crystal & symmetry & system & functional & remark & result \\
\hline
Au2BrI & P42cm & sheet, 1 layer & PET-OMat-S+D3(BJ) (machine-learned potential) & - & formation energy per atom -0.12 eV per atom \\
trigonal ScGa$_{2}$Al$_{3}$N$_{6}$ & P3m1 & S$_{\mathrm{N}}$ defect (site 4 of 6), site fraction 1/18 & r²SCAN & - & cell spin magnetic moment 1 Bohr magnetons; highest spin magnetic moment among all atomic sites 0.059 Bohr magnetons \\
(110) tetragonal Co$_{3}$CuAl$_{4}$ surface & P4/mmm & t$_{film}$ = 8.0 Å & r²SCAN & - & surface energy 2.14 J/m2 \\
(010) monoclinic Ca$_{3}$Ga$_{2}$Ge$_{4}$ surface & C2/m & t$_{film}$ = 8.2 Å & PBEsol & doubtful: the cells may differ in a second way, such as a distortion that only some of them made, so their differences needn't come from the stated change & electronic DOS in a window of about ±0.2 eV centered on the Fermi energy 0.339 states/eV per atom \\
(101) tetragonal Ti$_{2}$Ag surface & I4/mmm & t$_{film}$ = 11.3 Å & PBEsol & - & work function 3.50 eV \\
Ca4PtAu & - & (001) film, about 11 Å thick (on the ordered crystal's own axes), with Cd for the outermost Ca & HSE06 & - & theoretical energy band gap 0.00 eV \\
HgZn4S2Te3 & R3m & (11-20) surface, 8.3 Å film & r2SCAN+rVV10 & - & CBM depth below vacuum 3.74 eV \\
tetragonal MgZr$_{4}$N$_{5}$ & I4/m & - & PBEsol & - & formation energy per atom -1.82 eV per atom \\